Calculations on AlWSr2O6 (Fm-3m) with PBEsol yield a near-Fermi-level density of states (DOS, window half-width ≈ 0.4 eV) of 0.406 states/eV per atom, an arithmetic mean of the Voigt and Reuss shear moduli of 105.4 GPa, a modulus of elasticity (Hill average) of 266.5 GPa, a single-crystal elastic constant C11 of 324.7 GPa, a single-crystal elastic constant C12 of 119.7 GPa and a single-crystal elastic constant C44 of 107.4 GPa.
Calculations on Li3LaAs2 (P-3m1) with HSE06 yield an atomic volume of 19.1 Å³/atom.